AlTiCo2 (P4/mmm, No. 123) by GAM => wavenumber of the lowest-lying optical phonon at the Brillouin zone centre (negative if imaginary) 189.5 cm⁻¹
PdKCsGe2 (P-6m2, No. 187), +2% (10-10) biaxial strain by SOGGA => wavenumber of the lowest-lying optical phonon at the Brillouin zone centre (negative if imaginary) 25.22 cm⁻¹
SnIn2S (I-42d, No. 122), -0.75% (001) biaxial strain by LDA => wavenumber of the lowest-lying optical phonon at the Brillouin zone centre (negative if imaginary) 37.44 cm⁻¹
InNiRhLi (F-43m, No. 216) by PBEsol => wavenumber of the lowest-lying optical phonon at the Brillouin zone centre (negative if imaginary) 161.4 cm⁻¹
BaNi3 (R-3m) by PBEsol => wavenumber of the lowest-lying optical phonon at the Brillouin zone centre (negative if imaginary) 48.08 cm⁻¹
1T-TaS2 by vdW-DF-cx => wavenumber of the lowest-lying optical phonon at the Brillouin zone centre (negative if imaginary) 228.6 cm⁻¹
AlB2 (P6/mmm, No. 191) by r2SCAN => wavenumber of the lowest-lying optical phonon at the Brillouin zone centre (negative if imaginary) 301.1 cm⁻¹
Pb4Mn (Im-3m, No. 229) by LDA => wavenumber of the lowest-lying optical phonon at the Brillouin zone centre (negative if imaginary) -33.91 cm⁻¹